Simulation summary

Ni$_4$La$_2$MgGe$_3$ in P-4m2 was studied in BEEF-vdW, where its electronic density of states near the Fermi level (within about 0.4 eV) equals 0.730 states/eV per atom.

A neutral Al-on-Co antisite (site 1 of 3) in Co5Ni2Al7 in P-1 (28-atom cell) was studied in DFT-PBEsol (remark: doubtful: it relaxed to a cell whose proportions differ from the given one's by over 8%), where its electronic density of states near the Fermi level (within about 0.4 eV) equals 0.538 states/eV per atom, its spin polarization near the Fermi level equals 0.29 %, its cell spin magnetic moment equals 0.520 μB and its maximum site-projected spin moment equals 0.089 μB.

Within DFT-r2SCAN, the point defect Br$_{\mathrm{N}}$ in epsilon-Co$_3$N (1 out of 6) is found to have an electronic density of states near the Fermi level (within about 0.4 eV) of 0.760 states/eV per atom, a spin polarization near the Fermi level of -55.34 %, a cell spin magnetic moment of 29.71 μB and a maximum site-projected spin moment of 1.952 μB.

ordered Sr$_{0.5}$Ca$_{1.5}$Pd$_2$CuGe$_3$ in Cm was studied in DFT-r2SCAN, where its electronic density of states near the Fermi level (within about 0.4 eV) equals 0.507 states/eV per atom and its formation energy referenced to the Amm2 phases of Ca$_2$Pd$_2$CuGe$_3$ and Sr$_2$Pd$_2$CuGe$_3$ equals 2.591 meV per atom.

The point defect V$_{\mathrm{Hf}}^{×}$ in C15 Cr$_2$Hf (supercell of 24 atoms) was studied in AM05, where its electronic density of states near the Fermi level (within about 0.4 eV) equals 1.097 states/eV per atom.

Pd substituting for Ir in Ir2CuZn5 in I4/mmm (1 in 8) was studied in DFT-r2SCAN, where its electronic density of states near the Fermi level (within about 0.4 eV) equals 0.331 states/eV per atom.

The point defect Te$_{\mathrm{Se}}$ (site 3 of 4) in ReMo$_3$S$_4$Se$_4$ in P3m1 (1 out of 12) was studied in DFT (LDA), where its electronic density of states near the Fermi level (within about 0.4 eV) equals 0.372 states/eV per atom.

Within LAK, Au substituting for Ir (14-fold site) in Zr3Ir4 in R-3 (1 in 16) is found to have an electronic density of states near the Fermi level (within about 0.4 eV) of 0.528 states/eV per atom.

The point defect Sb$_{\mathrm{Cd}}$ in CdSnSe$_2$ in P4/mmm (1 out of 8) was studied in DFT-r2SCAN, where its electronic density of states near the Fermi level (within about 0.4 eV) equals 0.168 states/eV per atom.

Within BEEF-vdW, the point defect Ga$_{\mathrm{Zn}}$ (site 1 of 5) in zeta phase Zn$_{13}$Fe (7.69% Ga doping) is found to have an electronic density of states near the Fermi level (within about 0.4 eV) of 0.275 states/eV per atom.

Within DFT-r2SCAN, the point defect V$_{\mathrm{Ir}}^{×}$ (site 3 of 3) in Sn$_2$Ir$_3$Sc$_2$ in R3m (supercell of 28 atoms) is found to have an electronic density of states near the Fermi level (within about 0.4 eV) of 0.407 states/eV per atom.

Sc$_6$P$_2$As$_3$Sb in C2/m was studied in DFT-PBEsol (remark: doubtful: it relaxed to a cell whose proportions differ from the given one's by over 8%), where its electronic density of states near the Fermi level (within about 0.4 eV) equals 0.180 states/eV per atom.